Computed values

* Au3InGaSn (space group P21/m), neutral Sn vacancy, 24-atom cell, from the pure elements: PET-OMAD-S (machine-learned potential) E_f 1.12 eV
* Zr4MoIn3 (space group P4/mmm), neutral vacant indium site (VIn) (13-fold site), vs. pure elements, 32 atoms/cell: PET-MAD-S 1.6 (machine-learned potential) E_f 1.85 eV
* In3Ga3Al2Sb8 (space group Cm), neutral Ga vacancy (site 1 of 3), 48-atom cell, from the pure elements: PET-MAD-S 1.6 (machine-learned potential) E_f 2.22 eV
* Li2MnF5 (space group C2/c), neutral lithium self-interstitial (Li(i)), vs. pure elements, 32 atoms/cell: HSE E_f -3.06 eV